Simulation summary

| compound | symmetry | case | functional | remark | substitution energy [eV] |
|---|---|---|---|---|---|
| monoclinic MgHf2Ni9 | No. 12 | Fe substitutional on Ni (Fe_Ni) (site 2 of 3), site fraction 1/27 | PBEsol | - | 0.10 |
| orthorhombic MgLa2Zn3In4 | No. 21 | Ag substitutional on In (Ag_In) (site 2 of 3), site fraction 1/12 | r2SCAN+rVV10+SOC | - | 0.47 |
| hexagonal Zr2PdAl3 | No. 194 | Li substitutional on Pd (Li_Pd), site fraction 1/6 | r2SCAN+D3(BJ)-ATM+SOC | - | 1.93 |
| Mn5Si3-type Y5Si3 | - | Ti substitutional on Y (Ti_Y) (15-fold site), site fraction 1/20 | r2SCAN | - | 1.39 |
| tetragonal Ba5Au2O8 | No. 139 | Co substitutional on Au (Co_Au), site fraction 1/4 | HSE06 | doubtful: it includes the strain energy of another functional's geometry | -2.11 |
| PtCu3 | I4/mmm | Au substituting for Cu (site 2 of 2), 1 in 24 | mBEEF | doubtful: it includes the strain energy of another functional's geometry | 0.29 |
| rhombohedral NaBS2 | No. 167 | O substitutional on S (O_S) (2-fold site), site fraction 1/24 | r2SCAN+D3(BJ) | - | -2.91 |
| hexagonal Sr4OCl6 | No. 186 | K substitutional on Sr (K_Sr) (10-fold site), site fraction 1/16 | PBEsol | - | 4.23 |
| triclinic Fe3Al2Si3 | No. 2 | Mo substitutional on Al (Mo_Al) (13-fold site), site fraction 1/8 | MACE-MPA-0 (machine-learned potential) | - | 1.41 |
| rhombohedral MgRh2Bi4 | No. 166 | Pb substitutional on Mg (Pb_Mg), site fraction 1/4 | MS-B86bl | doubtful: it includes the strain energy of another functional's geometry | 0.86 |
| scheelite-type BaMoO4 | No. 88 | Lu substitutional on Mo (Lu_Mo), site fraction 1/4 | optB88-vdW | doubtful: it includes the strain energy of another functional's geometry | 4.97 |
| Li2HfCl6 | - | S substitutional on Cl (S_Cl) in a sheet, site fraction 1/24 | r2SCAN | - | 3.07 |
| pyrite-type SnO2 | No. 205 | Co substitutional on Sn (Co_Sn), site fraction 1/8 | PBEsol | doubtful | 3.70 |
| β-GaSe | P63/mmc | Ti substituting for Ga, 1 in 16 | rVV10 | - | 0.45 |
| tetragonal Al4C2SSe | No. 82 | Sb substitutional on Se (Sb_Se), site fraction 1/8 | r2SCAN+rVV10 | - | 3.87 |
| monoclinic SnSi2Ge3 | No. 4 | Al substitutional on Sn (Al_Sn), site fraction 1/4 | HSE06 | doubtful: it includes the strain energy of another functional's geometry | 0.33 |